compound  space group  functional  mean Bader basin volume (Ca) [Å³]  mean Bader basin volume (Ag) [Å³]  mean Bader basin volume (Sn) [Å³]
Ca4Ag5Sn3  Cm  DFT-r2SCAN  15.0  27.2  32.1